First-principles data

With r²SCAN, we obtain for triclinic BaCu2(PO4)2 in P-1, no. 2 a hole mass (at 11° from [1−1−1]) of 2.8 m_e, a hole mass (at 17° from [110]) of 5.1 m_e and a hole mass (at 17° from [1−11]) of 32 m_e.

With r²SCAN, we obtain for monoclinic Sm2Ta2O7Cl2 in C2/m, no. 12 a hole mass (along b) of 1.7 m_e, a hole mass (at 8° from [10−1]) of 2.6 m_e and a hole mass (at 27° from the normal to the ab plane) of 8.1 m_e.

Calculations on tetragonal FrBe4As3 in P4/mmm, no. 123 with r²SCAN yield a hole mass (in the ab plane) of 0.26 m_e and a hole mass (along c) of 3.2 m_e.

With r2SCAN+rVV10, we obtain for monoclinic CsHBrF in Pm, no. 6 a hole mass (along b) of 0.73 m_e, a hole mass (at 6° from the normal to the bc plane) of 15 m_e and a hole mass (at 6° from c) of 39 m_e.

Calculations on orthorhombic Gd3GaS6 in Cmc2_1, no. 36 with r²SCAN yield a hole mass (along a) of 0.81 m_e, a hole mass (along c) of 0.84 m_e and a hole mass (along b) of 22 m_e.

With r2SCAN+rVV10, we obtain for Sr2Ca2Bi2Se in I4/mmm a hole mass (in the ab plane) of 1.2 m_e and a hole mass (along c) of 0.17 m_e.

Calculations on MgFe2O4 in P4122 with r2SCAN+U yield a hole mass (in the ab plane) of 3.8 m_e and a hole mass (along c) of 5.8 m_e.

With r2SCAN+U, we obtain for rhombohedral PbBi2NiO6 in R3, no. 146 a hole mass (in the ab plane) of 4.9 m_e and a hole mass (along c) of 8.2 m_e.

With r²SCAN, we obtain for orthorhombic SrAlON in Pca2_1, no. 29 a hole mass (along a) of 1.3 m_e, a hole mass (along b) of 2.1 m_e and a hole mass (along c) of 6.8 m_e.

With r2SCAN+rVV10, we obtain for monoclinic Rb3LaEr2Te6 in C2/m, no. 12 a hole mass (along a) of 0.43 m_e, a hole mass (along b) of 0.44 m_e and a hole mass (normal to the ab plane) of 2.8 m_e.

With r2SCAN+rVV10, we obtain for Ba3FeUSe6 in R-3c a hole mass (along c) of 12 m_e.

Calculations on tetragonal CsAt2F in P4/mmm, no. 123 with r2SCAN+rVV10 yield a hole mass (in the ab plane) of 0.80 m_e and a hole mass (along c) of 2.3 m_e.

Calculations on triclinic Tb5V2O12 in P-1, no. 2 with r2SCAN+U yield a hole mass (along a) of 3.5 m_e.

Calculations on monoclinic K3InF7 in Cm, no. 8 with r²SCAN yield a hole mass (along b) of 30 m_e.

With r2SCAN+U, we obtain for rhombohedral FeScIn2O6 in R3, no. 146 a hole mass (in the ab plane) of 6.2 m_e and a hole mass (along c) of 5.4 m_e.

Calculations on LiC3O3N3H3Cl in R3m with r2SCAN+rVV10 yield a hole mass (in the ab plane) of 4.4 m_e and a hole mass (along c) of 34 m_e.

Calculations on orthorhombic La2NBr2F in Ibam, no. 72 with r²SCAN yield a hole mass (along c) of 0.96 m_e, a hole mass (along b) of 8.1 m_e and a hole mass (along a) of 23 m_e.

With r2SCAN+rVV10, we obtain for LiAt·H2O in Pmma a hole mass (along a) of 0.47 m_e, a hole mass (along c) of 0.65 m_e and a hole mass (along b) of 2.5 m_e.

Calculations on tetragonal LiTlFeBr4 in I-4, no. 82 with r2SCAN+U+rVV10 yield a hole mass (in the ab plane) of 1.4 m_e and a hole mass (along c) of 0.80 m_e.

With r²SCAN, we obtain for monoclinic Na2(BrO3)(ClO3) in P2_1, no. 4 a hole mass (along [10−1]) of 8.0 m_e, a hole mass (along b) of 9.0 m_e and a hole mass (along [101]) of 14 m_e.

With r2SCAN+U, we obtain for rhombohedral YCr(BO3)2 in R-3, no. 148 a hole mass (in the ab plane) of 3.4 m_e and a hole mass (along c) of 2.1 m_e.

Calculations on triclinic MnInF6 in P-1, no. 2 with r2SCAN+U yield a hole mass (at 15° from the normal to the bc plane) of 1.4 m_e, a hole mass (at 9° from [01−1]) of 4.4 m_e and a hole mass (at 6° from [111]) of 5.0 m_e.

With r2SCAN+rVV10, we obtain for orthorhombic KTl4I5 in Immm, no. 71 a hole mass (along b) of 0.40 m_e, a hole mass (along a) of 0.54 m_e and a hole mass (along c) of 2.0 m_e.

With r²SCAN, we obtain for Rb2Zn2Si8O19 in C2 a hole mass (along b) of 3.8 m_e and a hole mass (along a) of 33 m_e.